Computed values

TiRu2Ni2Al3 (Amm2) by DFT-PBEsol => density of electronic states g(E) within roughly 0.4 eV on either side of the Fermi level 0.455 states/eV per atom, modulus of rigidity (Hill average) 90.65 GPa, Young's modulus E in the Hill approximation 235.9 GPa, Voigt-Reuss-Hill Poisson ratio ν_VRH 0.301
Au (Fm-3m) by DFT-PBEsol => density of electronic states g(E) within roughly 0.4 eV on either side of the Fermi level 0.321 states/eV per atom, modulus of rigidity (Hill average) 23.64 GPa, Young's modulus E in the Hill approximation 67.86 GPa, stiffness matrix element C11 191.8 GPa, stiffness matrix element C12 165.4 GPa, stiffness matrix element C44 34.90 GPa [expt.: shear modulus = 28.5 GPa (polycrystal, hard-drawn), Young's modulus = 78 GPa (293 K), C11 = 192.44 GPa (single crystal, 296.5 K), C12 = 157 GPa (fcc), C44 = 40 GPa (single crystal)]